- ScIn2S4 in Imma: r²SCAN+D3(BJ)-ATM density of states within about 0.4 eV of the Fermi level 0.400 states/eV per atom
- CuSn4 in Ccce: PBEsol volume 23 Å³ per atom